DFT results

Compound  Case  Method  Remark  Ground-state partial charge on Al from Bader analysis [e]  Bader charge of Al with the core hole (hole charge included) [e]
Al$_{2}$O$_{3}$ (amorphous, 7.2 surface F per nm²)  surface Al atom (bonded to F and 4 O, and to S of the adsorbate; 1.8 Å below the adsorbate-free surface's top heavy atom) beside intact adsorbed H2S, coverage 0.90 per nm²  r2SCAN on r2SCAN+rVV10 geometries  one small patch, and a learned potential made the glass; the surface is metastable, as it has a lower form; a bond of the surface opens  2.50  2.86
NH$_{2}$-terminated AlN(0001) with NH$_{3}$ replacing NH$_{2}$ on one in four of the top Al atoms  surface Al atom (bonded to 3 N, and to Cl of the adsorbate; 1.9 Å below the adsorbate-free surface's top heavy atom) beside reacted Si2Cl6 (split into Cl5H2NSi2 (with NH2 from the slab, with no bond to the surface) and Cl (on Al)), coverage 1.00 per nm²  r2SCAN on r2SCAN+rVV10 geometries  the slab has an unscreened polarization field; other products may be lower  2.39  2.64
clean RuAl(110) surface  surface Al atom (bonded to 6 Ru and 4 Al, and to 2 Co of the adsorbate; 0.1 Å below the adsorbate-free surface's top heavy atom) beside reacted dicobalt hexacarbonyl tert-butylacetylene (split into C10H9Co2O4 (on Al and Ru), 2 × CO (on Ru) and H (on Ru)), coverage 1.00 per nm²  r2SCAN on r2SCAN+rVV10 geometries  other products may be lower  1.92  0.44